Relaxed structures from a DFT study of Si on P's site at the Ga core of the Lomer edge dislocation in GaP (F-43m)

They can include metastable forms and reference structures, such as a clean host or a free molecule. Learned potentials proposed many of the starting structures, and made any amorphous part.

The defect in the dipole's cell (Ga280P279Si, charge -1), relaxed in r2SCAN:
560
Lattice="19.1433 -19.3605 -1.9294 19.1434 19.3605 1.9258 0 0 15.4207" pbc="T T T"
Ga 19.172 -17.3 -0.002
P 17.366 -15.868 -0.002
P 21.185 -15.921 -0.002
Ga 19.654 -11.77 -0.002
Ga 23.49 -11.805 -0.003
Ga 15.907 -11.667 -0.001
Ga 12.145 -11.504 -0.001
P 25.487 -10.453 -0.002
P 21.591 -10.387 -0.002
P 10.206 -10.254 -0.001
P 14.076 -10.258 -0.001
P 17.819 -10.335 -0.002
Ga 8.293 -6.415 -0.001
Ga 12.119 -6.405 -0.001
Ga 15.868 -6.301 -0.001
Ga 19.586 -6.217 -0.002
Ga 23.444 -6.205 -0.003
Ga 27.376 -6.126 -0.003
Ga 31.323 -6.128 -0.003
P 10.201 -5.161 -0.001
P 6.456 -5.026 -0.001
P 13.953 -5.017 -0.001
P 17.657 -4.836 -0.002
P 21.466 -4.825 -0.002
P 25.353 -4.77 -0.003
P 33.347 -4.771 -0.003
P 29.35 -4.656 -0.003
Ga 8.987 -1.225 -0.001
Ga 11.39 -1.188 -0.002
Ga 5.34 -0.785 0
Ga 15.052 -0.763 0
Ga 1.475 -0.712 0
Ga 18.946 -0.706 -0.002
Ga 22.832 -0.668 -0.002
Ga 35.874 -0.668 -0.003
Ga 26.781 -0.575 -0.003
Ga 31.922 -0.574 -0.003
P 18.79 -18.647 1.926
Ga 21.396 -14.553 1.925
Ga 17.583 -14.506 1.925
P 23.404 -13.201 1.925
P 19.542 -13.139 1.925
P 15.836 -12.993 1.926
Ga 10.207 -8.961 1.927
Ga 14.066 -8.963 1.926
Ga 17.82 -8.993 1.926
Ga 21.594 -8.996 1.925
Ga 25.48 -9.023 1.925
P 8.269 -7.707 1.927
P 12.14 -7.701 1.926
P 15.946 -7.622 1.925
P 19.688 -7.589 1.925
P 23.527 -7.61 1.925
P 27.416 -7.563 1.925
Ga 10.201 -3.893 1.938
Ga 6.571 -3.724 1.935
Ga 13.839 -3.7 1.926
Ga 17.458 -3.48 1.931
Ga 21.279 -3.448 1.925
Ga 25.219 -3.371 1.925
Ga 33.481 -3.372 1.924
Ga 29.349 -3.223 1.924
P 8.441 -2.442 1.937
P 11.947 -2.446 1.923
P 4.92 -2.127 1.926
P 15.509 -2.127 1.917
P 19.284 -2.066 1.924
P 23.144 -2.033 1.925
P 35.559 -2.032 1.924
P 27.151 -1.928 1.925
P 31.551 -1.927 1.924
Ga 7.875 1.84 1.925
Ga 12.556 1.823 1.916
Ga 3.89 2.014 1.926
Ga 16.524 2.007 1.915
Ga 20.386 2.057 1.923
Ga 24.174 2.118 1.925
Ga 34.529 2.12 1.924
Ga 27.702 2.574 1.924
Ga 31.003 2.576 1.925
P 10.187 3.002 1.942
P 5.989 3.328 1.926
P 14.431 3.338 1.945
P 18.374 3.437 1.926
P 22.193 3.489 1.926
P 25.759 3.769 1.925
P 32.945 3.772 1.925
P 29.351 4.121 1.925
Ga 8.263 7.417 1.926
Ga 12.145 7.405 1.924
Ga 16.067 7.551 1.925
Ga 19.901 7.586 1.925
Ga 23.648 7.688 1.925
Ga 27.412 7.855 1.925
P 10.207 8.881 1.926
P 14.066 8.901 1.926
P 17.966 8.972 1.926
P 21.736 9.022 1.925
P 25.478 9.097 1.925
Ga 23.686 13.049 1.925
Ga 19.968 13.14 1.926
Ga 16.11 13.151 1.926
P 18.09 14.534 1.926
P 21.901 14.521 1.926
Ga 11.432 -1.189 3.843
Ga 15.086 -0.794 3.846
Ga 19.172 -17.301 3.853
P 17.367 -15.868 3.853
P 21.186 -15.921 3.853
Ga 19.655 -11.771 3.853
Ga 23.491 -11.805 3.853
Ga 15.907 -11.667 3.854
Ga 12.146 -11.504 3.854
P 25.487 -10.451 3.854
P 21.591 -10.387 3.853
P 10.206 -10.254 3.854
P 14.076 -10.259 3.853
P 17.819 -10.335 3.853
Ga 8.288 -6.423 3.86
Ga 12.119 -6.412 3.855
Ga 15.868 -6.306 3.854
Ga 19.59 -6.221 3.855
Ga 23.444 -6.206 3.852
Ga 27.376 -6.126 3.852
Ga 31.323 -6.127 3.852
P 10.198 -5.175 3.863
P 6.453 -5.032 3.861
P 13.954 -5.022 3.851
P 17.66 -4.843 3.855
P 21.466 -4.826 3.853
P 25.353 -4.77 3.852
P 33.347 -4.77 3.852
P 29.35 -4.655 3.852
Ga 9.007 -1.188 3.851
Ga 5.334 -0.788 3.853
Ga 1.475 -0.712 3.855
Ga 18.938 -0.714 3.85
Ga 22.826 -0.669 3.852
Ga 35.874 -0.669 3.852
Ga 26.779 -0.575 3.852
Ga 31.922 -0.574 3.852
P 7.43 0.516 3.852
P 12.995 0.522 3.864
P 3.523 0.666 3.854
P 16.894 0.665 3.85
P 20.768 0.711 3.852
P 24.655 0.784 3.853
P 34.047 0.786 3.852
P 28.232 1.293 3.852
P 30.472 1.295 3.852
Ga 10.192 4.457 3.854
Ga 6.15 4.714 3.853
Ga 14.277 4.719 3.853
Ga 18.161 4.805 3.852
Ga 21.974 4.85 3.853
Ga 25.659 5.092 3.852
Ga 33.043 5.095 3.852
Ga 29.351 5.368 3.852
P 8.238 5.982 3.86
P 12.167 5.968 3.856
P 16.16 6.17 3.861
P 20.016 6.22 3.854
P 23.721 6.363 3.853
P 27.417 6.571 3.853
P 31.283 6.573 3.852
Ga 10.206 10.324 3.853
Ga 14.074 10.332 3.853
Ga 17.962 10.362 3.853
Ga 21.733 10.362 3.853
Ga 25.487 10.39 3.853
P 16.028 11.748 3.854
P 23.608 11.733 3.853
P 12.14 11.797 3.854
P 19.869 11.771 3.853
Ga 18.276 15.91 3.853
Ga 22.098 15.881 3.853
P 20.275 17.297 3.853
P 18.79 -18.647 5.781
Ga 21.397 -14.553 5.78
Ga 17.584 -14.507 5.781
P 23.406 -13.202 5.78
P 19.543 -13.14 5.78
P 15.836 -12.994 5.781
Ga 10.207 -8.964 5.783
Ga 14.067 -8.966 5.782
Ga 17.821 -8.995 5.781
Ga 21.596 -8.998 5.781
Ga 25.478 -9.02 5.78
Ga 29.349 -9.034 5.78
P 8.267 -7.713 5.787
P 12.141 -7.705 5.782
P 15.946 -7.625 5.781
P 19.689 -7.591 5.782
P 23.526 -7.609 5.78
P 27.415 -7.562 5.78
Ga 10.206 -3.883 5.782
Ga 6.581 -3.715 5.782
Ga 13.837 -3.715 5.78
Ga 17.461 -3.484 5.781
Ga 21.279 -3.45 5.78
Ga 25.218 -3.371 5.78
Ga 33.481 -3.372 5.78
Ga 29.349 -3.224 5.78
P 8.453 -2.427 5.78
P 11.961 -2.432 5.778
P 4.922 -2.127 5.782
P 15.497 -2.13 5.779
P 19.281 -2.065 5.78
P 23.141 -2.032 5.78
P 35.559 -2.032 5.779
P 27.149 -1.927 5.78
P 31.551 -1.927 5.78
Ga 7.867 1.832 5.78
Ga 12.568 1.817 5.783
Ga 3.89 2.013 5.782
Ga 16.527 2.009 5.777
Ga 20.385 2.057 5.779
Ga 24.172 2.118 5.78
Ga 34.529 2.12 5.779
Ga 27.701 2.574 5.78
Ga 31.002 2.576 5.78
P 10.205 2.986 5.781
P 5.991 3.33 5.782
P 14.428 3.332 5.782
P 18.373 3.439 5.781
P 22.191 3.489 5.78
P 25.757 3.769 5.78
P 32.945 3.771 5.779
P 29.351 4.12 5.78
Ga 8.262 7.421 5.784
Ga 12.146 7.411 5.78
Ga 16.071 7.56 5.784
Ga 19.902 7.587 5.781
Ga 23.648 7.688 5.78
Ga 27.412 7.854 5.78
P 10.206 8.883 5.782
P 14.067 8.905 5.782
P 17.969 8.978 5.784
P 21.737 9.022 5.781
P 25.478 9.096 5.781
Ga 23.682 13.046 5.784
Ga 19.968 13.141 5.78
Ga 16.11 13.152 5.781
P 18.09 14.535 5.781
P 21.901 14.522 5.78
Ga 19.172 -17.301 7.709
P 17.366 -15.868 7.708
P 21.186 -15.92 7.708
Ga 19.655 -11.772 7.708
Ga 23.491 -11.805 7.708
Ga 15.908 -11.669 7.709
Ga 12.146 -11.506 7.709
P 25.487 -10.451 7.706
P 21.592 -10.389 7.708
P 10.207 -10.257 7.71
P 14.077 -10.262 7.709
P 17.82 -10.337 7.709
Ga 8.294 -6.416 7.71
Ga 12.118 -6.413 7.71
Ga 15.869 -6.309 7.709
Ga 19.589 -6.221 7.708
Ga 23.444 -6.206 7.708
Ga 27.376 -6.126 7.708
Ga 31.323 -6.127 7.708
P 10.204 -5.162 7.71
P 6.459 -5.024 7.71
P 13.954 -5.024 7.71
P 17.656 -4.841 7.709
P 21.465 -4.825 7.708
P 25.352 -4.77 7.708
P 33.347 -4.77 7.708
P 29.35 -4.655 7.708
Ga 9.002 -1.191 7.709
Ga 11.424 -1.195 7.709
Ga 5.332 -0.789 7.71
Ga 15.091 -0.796 7.709
Ga 1.474 -0.713 7.71
Ga 18.94 -0.715 7.708
Ga 22.825 -0.669 7.708
Ga 35.874 -0.669 7.707
Ga 26.778 -0.575 7.708
Ga 31.922 -0.574 7.707
P 7.43 0.516 7.709
P 12.994 0.51 7.708
P 3.523 0.666 7.71
P 16.895 0.666 7.708
P 20.767 0.712 7.708
P 24.654 0.784 7.708
P 34.047 0.786 7.707
P 28.231 1.293 7.707
P 30.472 1.295 7.708
Ga 10.205 4.446 7.709
Ga 6.152 4.713 7.709
Ga 14.267 4.711 7.708
Ga 18.16 4.805 7.708
Ga 21.972 4.849 7.708
Ga 25.658 5.091 7.708
Ga 33.043 5.094 7.707
Ga 29.351 5.367 7.707
P 8.245 5.974 7.709
P 12.168 5.968 7.709
P 16.154 6.162 7.709
P 20.014 6.219 7.708
P 23.72 6.362 7.707
P 27.417 6.57 7.707
P 31.283 6.572 7.707
Ga 14.074 10.335 7.709
Ga 17.965 10.367 7.709
Ga 21.733 10.361 7.71
Ga 25.486 10.387 7.71
P 16.029 11.749 7.709
P 23.608 11.731 7.711
P 12.14 11.798 7.709
P 19.871 11.774 7.709
Ga 18.277 15.91 7.709
Ga 22.099 15.88 7.708
P 20.277 17.297 7.708
P 18.79 -18.647 9.636
Ga 21.396 -14.553 9.636
Ga 17.583 -14.507 9.636
P 23.404 -13.201 9.635
P 19.542 -13.139 9.636
P 15.836 -12.994 9.637
Ga 10.207 -8.964 9.636
Ga 14.067 -8.966 9.636
Ga 17.822 -8.995 9.636
Ga 21.596 -8.998 9.635
Ga 25.48 -9.023 9.635
P 8.267 -7.713 9.633
P 12.141 -7.705 9.637
P 15.946 -7.625 9.637
P 19.69 -7.591 9.635
P 23.527 -7.61 9.635
P 27.416 -7.563 9.635
Ga 10.206 -3.882 9.638
Ga 6.581 -3.715 9.637
Ga 13.837 -3.715 9.638
Ga 17.461 -3.484 9.637
Ga 21.279 -3.45 9.636
Ga 25.218 -3.371 9.635
Ga 33.481 -3.372 9.635
Ga 29.349 -3.224 9.635
P 8.453 -2.426 9.638
P 11.961 -2.431 9.641
P 4.922 -2.127 9.639
P 15.497 -2.13 9.638
P 19.281 -2.064 9.637
P 23.141 -2.032 9.636
P 35.559 -2.032 9.635
P 27.149 -1.927 9.635
P 31.551 -1.927 9.635
Ga 7.867 1.831 9.639
Ga 12.568 1.819 9.632
Ga 3.89 2.013 9.639
Ga 16.527 2.009 9.639
Ga 20.385 2.057 9.637
Ga 24.172 2.118 9.636
Ga 34.529 2.12 9.634
Ga 27.701 2.574 9.635
Ga 31.002 2.576 9.635
P 10.205 2.986 9.637
P 5.991 3.33 9.637
P 14.428 3.332 9.636
P 18.373 3.439 9.636
P 22.191 3.489 9.636
P 25.757 3.769 9.635
P 32.945 3.772 9.635
P 29.351 4.12 9.635
Ga 8.262 7.421 9.634
Ga 12.146 7.411 9.638
Ga 16.071 7.56 9.634
Ga 19.9 7.585 9.636
Ga 23.646 7.685 9.636
Ga 27.411 7.852 9.635
P 10.206 8.883 9.636
P 14.066 8.904 9.635
P 17.969 8.977 9.634
P 21.735 9.02 9.635
P 25.476 9.092 9.636
Ga 19.969 13.141 9.637
Ga 23.688 13.05 9.636
Ga 16.111 13.152 9.637
P 18.091 14.535 9.637
P 21.903 14.522 9.637
Ga 19.172 -17.3 11.564
P 17.366 -15.868 11.564
P 21.185 -15.921 11.564
Ga 19.655 -11.77 11.564
Ga 23.491 -11.805 11.563
Ga 15.907 -11.667 11.564
Ga 12.146 -11.504 11.565
P 25.488 -10.453 11.562
P 21.591 -10.387 11.563
P 10.206 -10.254 11.565
P 14.076 -10.259 11.565
P 17.819 -10.335 11.564
Ga 8.288 -6.423 11.56
Ga 12.119 -6.411 11.564
Ga 15.868 -6.306 11.564
Ga 19.59 -6.221 11.562
Ga 23.445 -6.206 11.563
Ga 27.376 -6.127 11.563
Ga 31.323 -6.128 11.563
P 10.198 -5.174 11.556
P 6.453 -5.032 11.559
P 13.954 -5.021 11.568
P 17.66 -4.843 11.562
P 21.467 -4.826 11.563
P 25.353 -4.77 11.563
P 33.347 -4.771 11.563
P 29.35 -4.656 11.563
Ga 9.007 -1.188 11.567
Ga 11.431 -1.188 11.576
Ga 5.334 -0.788 11.567
Ga 15.085 -0.794 11.572
Ga 1.475 -0.712 11.566
Ga 18.938 -0.714 11.567
Ga 22.825 -0.669 11.564
Ga 35.874 -0.669 11.562
Ga 26.778 -0.575 11.563
Ga 31.922 -0.574 11.563
P 7.43 0.516 11.568
P 12.995 0.523 11.55
P 3.523 0.666 11.566
P 16.894 0.665 11.566
P 20.768 0.711 11.564
P 24.655 0.784 11.563
P 34.047 0.786 11.562
P 28.231 1.293 11.563
P 30.472 1.295 11.563
Ga 10.192 4.457 11.564
Ga 6.15 4.713 11.566
Ga 14.277 4.719 11.564
Ga 18.161 4.805 11.566
Ga 21.973 4.849 11.564
Ga 25.659 5.091 11.563
Ga 33.043 5.094 11.563
Ga 29.351 5.368 11.563
P 8.238 5.982 11.559
P 12.167 5.968 11.562
P 16.16 6.169 11.557
P 20.015 6.219 11.563
P 23.72 6.362 11.564
P 27.417 6.57 11.564
P 31.284 6.572 11.563
Ga 10.206 10.324 11.565
Ga 14.074 10.332 11.565
Ga 17.961 10.362 11.565
Ga 21.732 10.36 11.562
Ga 25.485 10.387 11.561
P 16.028 11.747 11.564
P 23.607 11.73 11.561
P 12.14 11.797 11.564
P 19.868 11.771 11.564
Ga 18.277 15.91 11.564
Ga 22.099 15.88 11.564
P 20.277 17.297 11.564
P 18.79 -18.648 13.491
Ga 21.396 -14.553 13.491
Ga 17.583 -14.506 13.491
P 23.404 -13.201 13.491
P 19.542 -13.139 13.491
P 15.836 -12.993 13.492
Ga 10.207 -8.961 13.492
Ga 14.066 -8.963 13.492
Ga 17.82 -8.993 13.492
Ga 21.594 -8.996 13.491
Ga 25.48 -9.023 13.49
P 8.269 -7.707 13.492
P 12.14 -7.701 13.493
P 15.946 -7.622 13.493
P 19.688 -7.589 13.491
P 23.527 -7.61 13.49
P 27.416 -7.563 13.49
Ga 10.199 -3.892 13.482
Ga 6.571 -3.724 13.485
Ga 13.839 -3.699 13.493
Ga 17.457 -3.479 13.486
Ga 21.279 -3.449 13.491
Ga 25.219 -3.371 13.49
Ga 33.481 -3.372 13.49
Ga 29.349 -3.224 13.49
P 8.439 -2.442 13.481
P 11.946 -2.445 13.495
P 4.919 -2.127 13.494
P 15.509 -2.126 13.501
P 19.285 -2.066 13.493
P 23.144 -2.033 13.491
P 35.559 -2.032 13.49
P 27.151 -1.928 13.49
P 31.551 -1.927 13.49
Ga 7.875 1.841 13.494
Ga 12.559 1.82 13.5
Ga 3.89 2.014 13.494
Ga 16.525 2.007 13.501
Ga 20.387 2.057 13.493
Ga 24.174 2.117 13.492
Ga 34.529 2.12 13.49
Ga 27.702 2.574 13.491
Ga 31.003 2.576 13.49
P 10.186 3.002 13.476
P 5.989 3.328 13.493
P 14.432 3.338 13.473
P 18.374 3.437 13.491
P 22.193 3.489 13.491
P 25.759 3.769 13.491
P 32.945 3.772 13.49
P 29.351 4.12 13.491
Ga 8.263 7.417 13.492
Ga 12.146 7.405 13.494
Ga 16.067 7.551 13.493
Ga 19.901 7.585 13.492
Ga 23.648 7.687 13.491
Ga 27.412 7.854 13.491
P 10.207 8.881 13.492
P 14.066 8.901 13.492
P 17.966 8.972 13.492
P 21.736 9.022 13.491
P 25.478 9.096 13.491
Ga 23.682 13.046 13.488
Ga 19.967 13.14 13.492
Ga 16.11 13.151 13.492
P 18.09 14.534 13.492
P 21.901 14.521 13.491
P 7.437 0.512 15.42
Si 12.957 0.509 15.419
P 16.912 0.65 15.418
P 3.524 0.664 15.421
P 20.781 0.71 15.419
P 24.661 0.784 15.419
P 34.047 0.786 15.417
P 28.234 1.292 15.418
P 30.474 1.296 15.418
Ga 10.195 4.441 15.419
Ga 6.15 4.714 15.42
Ga 14.267 4.692 15.419
Ga 18.159 4.803 15.419
Ga 21.973 4.85 15.419
Ga 25.659 5.092 15.418
Ga 33.043 5.095 15.418
Ga 29.351 5.368 15.418
P 8.241 5.976 15.42
P 12.166 5.96 15.419
P 16.15 6.156 15.419
P 20.014 6.218 15.419
P 23.72 6.362 15.418
P 27.417 6.571 15.418
P 31.283 6.573 15.418
Ga 10.206 10.323 15.419
Ga 14.074 10.331 15.419
Ga 17.962 10.361 15.419
Ga 21.734 10.362 15.418
Ga 25.487 10.391 15.418
P 16.028 11.747 15.419
P 23.608 11.733 15.418
P 12.14 11.796 15.419
P 19.868 11.771 15.419
Ga 18.276 15.91 15.419
Ga 22.097 15.88 15.419
P 20.275 17.297 15.419
